* Mg$_{7}$CuO$_{8}$ (magnesium copper oxide) (P4/mmm, No. 123), neutral Va$_{Mg}$ (site 2 of 4), periodic cell with 64 atoms: DFT (LDA) density of states within about 0.4 eV of the Fermi level 0.152 states/eV per atom
* Ni-Cu-Al compound NiCuAl$_{2}$ (Fm$\bar{3}$m, No. 225), Zn$_{Al}$, 1 out of 16: SOGGA density of states within about 0.4 eV of the Fermi level 0.251 states/eV per atom